DFT results

| Compound | Space group | Case | Functional | Result |
|---|---|---|---|---|
| AlAs4GaIn2 | I-4 | - | an optimally tuned hybrid (PBE-based, with a spin-orbit correction) | theoretical energy difference ΔEg between the smallest direct and fundamental band gaps using the optimally tuned (OT) hybrid 0.00 eV |
| GeNTi3 | Cmcm | neutral N vacancy (V_N), N-rich | DFT (r2SCAN) | ΔEf 4.67 eV |